Computed values

| compound | space group | case | functional | result | experiment |
|---|---|---|---|---|---|
| orthorhombic Co5Ni | Cmmm, #65 | - | r²SCAN | a-axis lattice constant 3.510 Å; lattice constant b 10.48 Å; lattice constant c 3.514 Å; calculated density 9.080 g/cc; average nearest-neighbor distance ⟨d_NN⟩ 2.474 Å; shortest Co nearest-neighbour distance 2.474 Å | - |
| tetragonal InGa2Se4 | P-42m, #111 | - | r²SCAN | a-axis lattice constant 5.626 Å; lattice constant c 6.157 Å; calculated density 4.858 g/cc; average nearest-neighbor distance ⟨d_NN⟩ 2.503 Å; shortest Se nearest-neighbour distance 2.473 Å; distance from selenium to the furthest atom in its first coordination sphere 2.687 Å | - |
| hexagonal Fe3Sn | - | - | r²SCAN | a-axis lattice constant 5.483 Å; lattice constant c 4.349 Å; calculated density 8.394 g/cc; average nearest-neighbor distance ⟨d_NN⟩ 2.541 Å | a = 5.46, c = 4.36 Å (DO19) |
| orthorhombic Fe4Co4PtNi | Amm2, #38 | - | GGA-PBEsol | a-axis lattice constant 3.514 Å; lattice constant b 3.580 Å; lattice constant c 17.87 Å; calculated density 10.53 g/cc; average nearest-neighbor distance ⟨d_NN⟩ 2.477 Å; shortest Fe nearest-neighbour distance 2.453 Å | - |
| trigonal Cr2PdTe6 | P-31m, #162 | uniaxially strained by +0.5% along [11-20] | rev-vdW-DF2 | a-axis lattice constant 6.725 Å; lattice constant c 5.779 Å; calculated density 7.133 g/cc; average nearest-neighbor distance ⟨d_NN⟩ 2.686 Å; shortest Cr nearest-neighbour distance 2.679 Å; distance from chromium to the furthest atom in its first coordination sphere 2.682 Å | - |
| tetragonal Pb3CdS4 | P4/mmm, #123 | P4mm ordering | r²SCAN | a-axis lattice constant 4.168 Å; lattice constant c 11.63 Å; calculated density 7.088 g/cc; average nearest-neighbor distance ⟨d_NN⟩ 2.792 Å | - |
| tetragonal MnCo2Ga3 | P4/mmm, #123 | - | GGA-PBEsol | a-axis lattice constant 2.775 Å; lattice constant c 9.261 Å; calculated density 8.896 g/cc; average nearest-neighbor distance ⟨d_NN⟩ 2.477 Å | - |
| tetragonal Sc2CrNi9 | P4/mmm, #123 | uniaxially strained by +1.5% along [001] | GGA-PBEsol | a-axis lattice constant 3.572 Å; lattice constant c 10.98 Å; calculated density 7.942 g/cc; average nearest-neighbor distance ⟨d_NN⟩ 2.482 Å; shortest Ni nearest-neighbour distance 2.438 Å; distance from nickel to the furthest atom in its first coordination sphere 2.664 Å | - |
| tetragonal Hf2RuPdP2 | P-4m2, #115 | - | r²SCAN | a-axis lattice constant 4.186 Å; lattice constant c 6.021 Å; calculated density 9.862 g/cc; average nearest-neighbor distance ⟨d_NN⟩ 2.552 Å | - |
| triclinic Ag2HgBr2I2 | P1, #1 | - | HSE | a-axis lattice constant 6.227 Å; lattice constant b 6.378 Å; lattice constant c 7.741 Å; calculated density 5.364 g/cc; average nearest-neighbor distance ⟨d_NN⟩ 2.731 Å | - |
| orthorhombic WRh2Co | Ama2, #40 | - | GGA-PBEsol | a-axis lattice constant 4.250 Å; lattice constant b 9.232 Å; lattice constant c 5.333 Å; calculated density 14.24 g/cc; average nearest-neighbor distance ⟨d_NN⟩ 2.586 Å | - |
| monoclinic C18H10F2N2O4 | P2_1/c, #14 | at 2 GPa | rVV10 | a-axis lattice constant 11.94 Å; lattice constant c 17.43 Å; calculated density 1.832 g/cc; average nearest-neighbor distance ⟨d_NN⟩ 1.185 Å; ΔV/V_0 -7.807 % | - |
| Zr2NbReS8 | Imm2 | -1.5% uniaxial strain along [001] | r2SCAN+D3(BJ) | a-axis lattice constant 3.394 Å; lattice constant b 24.67 Å; lattice constant c 5.765 Å; calculated density 4.939 g/cc; average nearest-neighbor distance ⟨d_NN⟩ 2.452 Å; shortest Nb nearest-neighbour distance 2.478 Å | - |
| tetragonal HfAu2 | I4/mmm, #139 | at 6 GPa | r²SCAN | a-axis lattice constant 3.506 Å; lattice constant c 8.633 Å; calculated density 17.91 g/cc; average nearest-neighbor distance ⟨d_NN⟩ 2.864 Å; shortest Hf nearest-neighbour distance 2.869 Å; distance from hafnium to the furthest atom in its first coordination sphere 2.872 Å | HfAu2 (MoSi2 type, I4/mmm) at ambient pressure: a = 3.52 Å |
| Zr4CoGa | P4/mcc | - | r²SCAN | a-axis lattice constant 6.543 Å; lattice constant c 5.451 Å; calculated density 7.023 g/cc; average nearest-neighbor distance ⟨d_NN⟩ 2.709 Å | - |
| monoclinic K2NiPbO4 | P2/m, #10 | ISPIN = 1 | r²SCAN | a-axis lattice constant 5.449 Å; lattice constant b 3.456 Å; lattice constant c 6.235 Å; calculated density 6.013 g/cc; average nearest-neighbor distance ⟨d_NN⟩ 2.187 Å | - |